First-principles data

gaseous GaBr3(PMe3), name: tribromo(trimethylphosphine)gallium by ωB97X-D3(BJ) → centre-to-ligand Ga–Br distance 2.310 Å, R_Ga–P 2.356 Å, θ(Br–Ga–Br) 115 degrees, Br–Ga–P angle 103 degrees
gaseous GaBr3(CO), name: tribromo(carbonyl)gallium by ωB97X-D3(BJ) → centre-to-ligand Ga–Br distance 2.272 Å, R_Ga–C 2.342 Å, θ(Br–Ga–Br) 119 degrees, min ∠Br-Ga-C 96 degrees, largest Br–Ga–C bond angle 97 degrees
gaseous GaBr3(py)⁻, doublet, anion of: tribromo(pyridine)gallium by ωB97X-D3(BJ) → centre-to-ligand Ga–Br distance 2.341 Å, R_Ga–N 1.903 Å, minimum bond angle θ(Br–Ga–Br) 108 degrees, max. bond angle Br-Ga-Br 111 degrees, min ∠Br-Ga-N 108 degrees, largest Br–Ga–N bond angle 110 degrees